- CdZnS2 (P3m1): r2SCAN meta-GGA d_NN(Zn–S) 2.33 Å, d_NN(Cd–S) 2.50 Å
- KPbMgCl6 (#163): r2SCAN+rVV10 d_NN(Mg–Cl) 2.51 Å, d_NN(Pb–Cl) 2.71 Å, d_NN(K–Cl) 3.09 Å
- Tl2GaVCl6 (#2): r2SCAN+U+rVV10 d_NN(V–Cl) 2.39 Å, d_NN(Ga–Cl) 2.85 Å, d_NN(Tl–Cl) 3.20 Å
- RbAg2SbS4 (P3221): r2SCAN+rVV10 d_NN(Sb–S) 2.35 Å, d_NN(Ag–S) 2.48 Å, d_NN(Rb–S) 3.36 Å